Calculated properties

## AgAlSe2 in P3m1
r2SCAN shifted to the HSE06 gap results
n_⊥c (λ = 589 nm): 3.13
n (E ∥ c, λ = 589 nm): 3.22
measured: AgAlSe2 (chalcopyrite, I-42d): refractive index 2.47

## Fe5Rh4Ir in P4/mmm, No. 123
r2SCAN meta-GGA results
Bader volume averaged over Fe sites: 10.1 Å^3
Bader volume averaged over Rh sites: 16.4 Å^3
Bader volume averaged over Ir sites: 18.1 Å^3

## Sc2NiCu6 in C2/m, No. 12
r2SCAN meta-GGA results
nearest-neighbour bond length d(Sc–Ni): 2.54 Å
nearest-neighbour spacing d(Cu–Cu): 2.55 Å

## PtAl in C2/m, No. 12
r2SCAN meta-GGA results
mean imaginary part of the interband dielectric function from 800 to 2500 nm: 17

## C13H15FN2O3 in P-1, No. 2
r2SCAN+rVV10 results
C 2p electron count per atom (filled states): 2.8
normalized first moment of the occupied C 2p projected density of states about the VBM: -4.68 eV
H 1s electron count per atom (filled states): 0.7
normalized first moment of the occupied H 1s projected density of states about the VBM: -5.07 eV
O 2p electron count per atom (filled states): 4.5
normalized first moment of the occupied O 2p projected density of states about the VBM: -3.05 eV

## RhPtB in Pmn2_1, No. 31
r2SCAN meta-GGA results
compression modulus: 252 GPa

## YMgNi in Pmma
r2SCAN meta-GGA results
mean Bader effective charge Q_B of Y: 1.46 e
mean Bader effective charge Q_B of Mg: 1.05 e
mean Bader effective charge Q_B of Ni: -2.51 e

## In3HfF7 in Cm, No. 8
r2SCAN shifted to the HSE06 gap results
optical absorption edge at 1 μm⁻¹ (direct transitions only): 3.61 eV
theoretical blueshift of the absorption onset from the bandgap: 0.48 eV
optical absorption edge at 10 μm⁻¹ (direct transitions only): 3.70 eV
absorption coefficient at 589 nm from direct transitions: 0.00 per μm
ideal solar cell efficiency for a 0.5 μm thick absorber with direct absorption only: 0.7 %

## CaPd3O4 in Pm-3n, No. 223
r2SCAN meta-GGA results
Pugh's ductility index (B/G): 3.01
longitudinal sound velocity: 6.01 km s⁻¹
transverse elastic wave velocity v_t: 2.88 km s⁻¹
average speed of sound: 3.24 km s⁻¹
Debye temperature θ_D: 422 K
amorphous limit of the lattice thermal conductivity: 1.3 W/mK

## GdTbCu2O2Te2 in P4mm
HSE06 hybrid DFT results
remark: 4f levels left out
theoretical min. direct gap: 2.18 eV
theoretical band gap with SOC: 1.96 eV

## SrCa2AlO in P4/mmm, No. 123
r2SCAN meta-GGA results
V/N: 24.2 Å3/atom

## K2PbIn2O6 in C2/m, No. 12
r2SCAN meta-GGA results
V_zz at the K nucleus: -3.62 ×10²¹ V/m²
asymmetry parameter of the electric field gradient at K: 0.04
unsigned quadrupole coupling constant (QCC) of K: 5.27 MHz
K NQR frequency ν_NQR (highest line): 2.64 MHz
V_zz at the Pb nucleus: 16.3 ×10²¹ V/m²
asymmetry parameter of the electric field gradient at Pb: 0.18